| crystal | space group | method | density [g/cm^3] | average nearest-neighbour interatomic distance [Å] | lattice parameter along the a axis [Å] | c-axis length [Å] | avg. NN distance at the Mn site (4 neighbors) [Å] |
|---|---|---|---|---|---|---|---|
| Mn3HgS2Se2 | #160 | r2SCAN | 4.878 | 2.499 | 4.138 | 40.45 | 2.523 |